Calculated properties

β-Ga2O3, H–vacancy defect pair (H_i–Vac_O), O site surrounded by 3 Ga atoms averaging 1.91 Å away, m_tot(q = +2) = 1 μB, m_tot(q = +1) = 0 μB, q = +1 not in its ground-state configuration by DD-r2SCAN (remark: one charge is never the lowest (negative U); the pair isn't bound at some charges; the host also self-traps holes; such values missed their lab check) => vertical emission energy for radiative hole capture at charge state +1 1.62 eV, vertical optical transition energy for hole ionization at q = +2 4.33 eV
(3-aminopropyl)triethoxysilane adsorbed on amorphous SiO2 with 4.1 OH per nm², coverage 0.69 × 10¹⁴ cm⁻², molecular state by r2SCAN+rVV10 (remark: one small patch, and a learned potential made the glass; the surface is metastable, as it has a lower form) => adsorption-induced deformation energy of the surface 0.42 eV, adsorbate deformation energy 0.13 eV, adsorbate-slab interaction energy, excluding deformation energies -2.38 eV, nonlocal dispersion contribution to the adsorption energy -0.66 eV
pyridine adsorbed on bare monoclinic ZrO2(-111), coverage 0.75 × 10¹⁴ cm⁻², molecular state by ωB97M-V//r2SCAN+rVV10 => E_ads (negative for stable adsorption) -1.47 eV
MgAl2O4 spinel, Mo substitutional on Mg (Mo_Mg), μi = μi(pure element) for every species by r2SCAN with HSE06 band edges (remark: not checked against measurements) => formation energy (EF = Eg/2) 5.37 eV, lowest-formation-energy charge state at midgap 2 e
Cu2O(100) with 5.6 bridging OH per nm² (a model of copper's native oxide), reaction [C4H9O3P]H* + Hf(NMe2)4 → [C4H9O3P]Hf(NMe2)3* + HNMe2 (Hf(NMe2)4 = tetrakis(dimethylamido)hafnium) at a full inhibitor layer of butylphosphonic acid (bound by BuPO3H2 + OH* → PC4H10O3* + H2O; 5.6 per nm²), less one molecule per cell,, 1.43 nm² cell by rev-vdW-DF2//r2SCAN+rVV10 (remark: not checked against measurements; a surface atom is drawn up, over an unknown barrier; its electronic state is in doubt; other bonds change too; the reference layer relaxed to a lower form) => reaction energy before product desorption, relative to the separated reactants -0.25 eV, overall reaction energy, separated reactants to separated products 0.18 eV
the gas-phase dissociative ionization e⁻ + FeI(CO) → Fe(CO)⁺ + I + 2 e⁻ by r2SCAN-D4//ωB97X-D3(BJ) (remark: not checked against measurements) => thermodynamic threshold energy at 0 K 10.70 eV
thermal ALD of TiAl on Al-terminated γ-TiAl(110) from Ti(C6H6)2, then Al(CH3)2Cl, then H2, doses: 10 Pa for 2 s then 100 Pa for 10 s then 100 Pa for 10 s, with 5 s purges by a mean-field microkinetic model on optB88-vdW//rev-vdW-DF2 (worse than guessing on published processes) (remark: this model missed its lab check; the model has no sink for the precursor's carbon, so any that stays limits growth; saturation is unsure, as dense layers rebuild the surface; no growth of TiAl, with solid C favoured; that may be false, as this functional puts deposition too far uphill; the co-reactant alone keeps depositing its own metal; not yet steady) => net per-cycle Al growth at 300 °C 0.38 atoms/nm², net per-cycle Ti growth at 300 °C 0.00 atoms/nm²
tetragonal LaIr2Ge2 (P4/nmm, no. 129), crystal structure from r2SCAN by r2SCAN+SOC + Boltzmann transport with a constant mean free path (remark: the same calculation in r2SCAN missed its lab check; a component's sign depends on the scattering that is assumed; so anisotropic that a polycrystal's value can lie far from the mean) => ordinary Hall effect (OHE) coefficient in a weak a-axis magnetic field at 295 K (negative for electrons) 2.77 ×10⁻¹⁰ m³/C, ordinary Hall coefficient R0 in the low-field limit (T = 295 K, H ∥ c, negative for electrons) 0.457 ×10⁻¹⁰ m³/C, directionally averaged low-field Hall coefficient R0 at T = 295 K 2.00 ×10⁻¹⁰ m³/C
hexagonal TaN (P-6m2, no. 187), Si diffusing interstitially by PBEsol on r2SCAN geometries (remark: not checked against measurements) => migration barrier within the (001) plane 2.55 eV, upper bound on the migration barrier for three-dimensional diffusion 4.41 eV, solution energy at the highest saddle point, relative to bulk Si 11.23 eV, energy cost of the true interstitial over the most stable form, where it replaces a host atom on its site 1.27 eV, interstitial migration energy Em along a path that never takes a substitutional site 1.28 eV
Ru(0001) with 4.0 Cl/nm² on the terrace, etch step *RuCl3 + *Cl → RuCl4(g) (the Ru is an adatom, and takes Cl from the terrace), lateral cell area of 1.01 nm² by rev-vdW-DF2//r2SCAN+rVV10 (remark: not checked against measurements; its electronic state is in doubt) => reaction energy to the adsorbed products, before desorption -0.25 eV, reaction energy to the adsorbed product in its most stable configuration found -0.36 eV
the aqueous cleavage of the Si-O bond of SiF3-OH by water, 3 further explicit waters, in pure water, associative path by PBE0-D3(BJ)/SMD//B3LYP-D4 (remark: this method missed its lab check; in ωB97M-V/SMD it lies below a neighboring minimum, so is no barrier from that side) => Gibbs energy ΔG of transition state 2 (transfer of hydrogen) relative to the infinitely separated reactants at 25 °C 1.6 kJ mol⁻¹
gas-phase dissociative electron attachment e⁻ + IrCp(py) → IrCp⁻ + pyridine, py: pyridine by B2GP-PLYP-D3(BJ)//ωB97X-D3(BJ) (remark: not checked against measurements) => thermodynamic threshold energy at 0 K 2.76 eV
gaseous TaEt, name: ethyltantalum by B2GP-PLYP-D3(BJ)//ωB97X-D3(BJ) (remark: the singlet is spin-contaminated, so the true gap is probably about twice this) => S–T gap E_singlet − E_triplet (without ZPVE) 0.31 eV
single In adatom on a free-standing h-BN monolayer containing a divacancy by rev-vdW-DF2 on r2SCAN+rVV10 geometries (remark: the same calculation in r2SCAN+rVV10 missed its lab check) => binding energy at the most stable site, relative to the free atom (positive = bound) 4.64 eV, energy at the penetration transition state, referenced to the free atom -4.13 eV, most favourable site energy, adatom on the perfect sheet taken as zero -4.35 eV, ΔETS for passing through the sheet (ref. adatom on pristine sheet) -3.84 eV
gas-phase reaction GeCl3(NH2) → GeCl2(NH2) + Cl by ωB97M(2)//PBE0-D3(BJ) => BDE at 298 K 381.5 kJ mol⁻¹
one Y atom on free-standing monolayer 1H-MoS2 with a vacancy of one Mo and three of its S neighbours (cut from the upper face), where it lands from above, in a periodic sheet of 77 atoms by r2SCAN+rVV10 => top filled electronic level, measured from the vacuum level on the side where the atom sits -5.55 eV, LUMO level, with the atom-side vacuum level as zero -5.18 eV
scission of the Si-N bond of SiF3-N(SiH3)2 (a Si3N4 model cluster) by NH2O⁻ in aqueous solution, explicit solvation by 3 further H2O, 1 mol dm⁻³ etchant, by an associative mechanism by r2SCAN-D4/SMD//B3LYP-D4 (remark: this method missed its lab check) => ΔG(separated reactants → reactant complex) at 25 °C 283.9 kJ mol⁻¹, free energy of intermediate 1 (adduct) at 25 °C with respect to the separated reactants -25.4 kJ mol⁻¹, G_rel of the second TS (H transfer and Si–O bond formation, 25 °C, zero at the isolated reactants) -15.0 kJ mol⁻¹, ΔG of the second intermediate vs. separated reactants (adduct, 25 °C) -68.2 kJ mol⁻¹, Gibbs free energy change from the isolated reactants to transition state 3 (silicon–nitrogen bond scission) at 25 °C -45.3 kJ mol⁻¹, Gibbs energy ΔG at 25 °C of the third intermediate (an adduct) referenced to infinitely separated reactants -84.6 kJ mol⁻¹
hexagonal GaN, vacancy–Ge defect pair (Vac_Ga–Ge_Ga), charge +1, spin 3/2, about C1 symmetry, nucleus: Ga with 4 N at 1.93 to 1.94 Å, 1.94 Å from the atom with the most spin by PBEsol on HSE06 geometries (remark: the ground state is unsure; the isotropic part lacks core polarization) => A_iso(⁶⁹Ga) -29.3 MHz, ⁶⁹Ga anisotropic hyperfine parameter b (A∥ = a + 2b) 1.10 MHz
the gas-phase reaction InCl(NMe2)2 → In(NMe2)2 + Cl by CCSD(T)//PBE0-D3(BJ) (remark: not checked against measurements; a structure keeps a stray imaginary mode; the program warned about an electronic state) => BDE at 298 K 386.2 kJ mol⁻¹
Si vacancy near the interface of SiO2 on 4H-SiC(11-20), 4H-SiC region, 5.3 Å from interface no. 2, 4 C in the site's first coordination shell by HISS (remark: one site in one model; shallow levels aren't counted; the defect moves or rebonds away from this site) => stable charge state in the p-type limit (EF at the top of the 4H-SiC valence band) 2 e, lowest-formation-energy charge state at the 4H-SiC conduction band minimum -3 e
an isolated pair of neutral N and Y atoms, lowest electronic state found, relative to the separate atoms by scalar-relativistic ωB97M-V (remark: not checked against measurements) => interatomic potential at 1 Å 37.72 eV, interatomic potential at 1.1 Å 20.11 eV, interatomic potential at 1.2 Å 9.706 eV, interatomic potential at 1.3 Å 3.499 eV, interatomic potential at 1.4 Å -0.208 eV, interatomic potential at 1.5 Å -2.349 eV
single adatom of Ru on Cu(111) with one quarter of its top-layer sites taken by Mo by PBEsol (remark: the same calculation in r2SCAN+rVV10 missed its lab check on metal adatoms; the added element's arrangement is assumed; one such structure, met by chance) => atomic adsorption energy with respect to the isolated atom, once incorporated into or reconstructing the surface -6.822 eV
diamond (C), N at an interstitial site (N_i), charge 0, spin 1/2, about C2v symmetry, nucleus: C with 1 N at 1.27 Å and 2 C at 1.42 Å, with the most spin by r2SCAN on HSE06 geometries => atomic spin population (Voronoi partitioning) 0.685 electrons
gas-phase DEA reaction InCl3(OH2) + e⁻ → InCl2(OH2)⁻ + Cl by PBE0-D3(BJ)//ωB97X-D3(BJ) (remark: not checked against measurements) => thermodynamic threshold energy at 0 K 0.65 eV
atomic C adsorbed on Hf/N-terminated HfN(100) by rev-vdW-DF2 (remark: this method missed its lab check; the program warned about an electronic state) => ΔE_form (ref. CH4(g) and H2(g)) 2.64 eV
zinc-blende GaAs (F-43m), Bi on As's site by r2SCAN with HSE06 band edges => only stable charge state 0.00 e
InGaZnO4 in the amorphous state, In atom (bonded to 5 O; 3.08 Å from the defect) at interstitial H (charge -1; as H on metal; nearest metals Zn at 1.6 Å, Ga at 1.8 Å, Ga at 2.7 Å, In at 3.1 Å and Ga at 3.3 Å) by LAK on r2SCAN geometries (remark: such values missed their lab check, which had only other elements; a learned potential made the glass; usually not the lowest form at this charge) => ¹¹⁵In NMR quadrupolar coupling parameter C_Q -215 MHz
gaseous 3-hexyne, C atom (bonded to 2 H and 2 C; one of 2 alike), isolated gas-phase molecule by HSE06 ΔSCF on r2SCAN+rVV10 geometries => C 1s core ionization energy (vacuum-level reference, calibrated using one measured peak) 291.30 eV, C 1s binding energy shift relative to C bonded to 4 H in gas-phase CH4 0.46 eV
Ti-substituted hexagonal MoSi2(10-11) (one Mo site, 1.7 Å below the Si-terminated surface) by BEEF-vdW on rescaled rev-vdW-DF2 geometries (remark: the same calculation in rev-vdW-DF2 missed its lab check on pure metals) => formation energy of substitutional Ti on the Mo site (referenced to the elemental solids) -0.43 eV, E_seg (vs. equivalent site 4.6 Å deep, negative when this site is preferred) -0.18 eV
w-GaN:B with B at 4.17% of cation sites, (0001) film, 0% biaxial strain, Ga46B2N48 SQS cell, homogeneous polarization switching via the h-BN-like structure by PBEsol (remark: the same calculation in r2SCAN+rVV10 missed its lab check; real films switch at far lower fields) => theoretical intrinsic coercivity from the steepest slope of the polarization-reversal path, forward 41.3 MV/cm, Ec,int from the path's maximum slope, backward direction 41.3 MV/cm
N_O in amorphous In-Ga-Zn-O (In:Ga:Zn = 1:1:2), O site originally coordinated by Ga (1.90 Å), two Zn (2.08 and 2.25 Å) and In (2.09 Å) by DD-PBE0 (remark: a learned potential made the glass; not checked against measurements, and a related check on crystals missed; one site in one model) => ΔE_rxn of O vacancy filling (½N2 reference, charge 0 → -1, EF = EC, negative when favored) -0.39 eV, ΔE_rxn of O vacancy filling (½N2 reference, charge +2 → -1, EF = EC, negative when favored) -1.42 eV
hydroxylated monoclinic HfO2(-111) with 2.3×10¹⁴ cm⁻² terminal and 2.3×10¹⁴ cm⁻² bridging OH groups, reaction O-H* + AlMe3 → O-AlMe2* + CH4 (first ligand exchange), 1.31 nm² slab cell by r2SCAN+rVV10 => zero-point energy correction to the activation energy from the adsorbed state -0.13 eV, ΔZPE of the transition state relative to the separated reactants 0.02 eV, zero-point energy correction to the adsorption energy before reaction 0.15 eV, ΔE_ZPE of the overall reaction, from separated reactants to separated products 0.07 eV